{"formula": "K2Se4SnTh", "sg": "P2/m, monoclinic", "xc": "GGA-PBEsol", "V/N [Å³/atom]": 30.4}
{"formula": "CdMg2S5Zn2", "sg": "I-4m2, tetragonal", "xc": "PET-MAD-S 1.6+D3(BJ) (machine-learned potential)", "V/N [Å³/atom]": 21.5}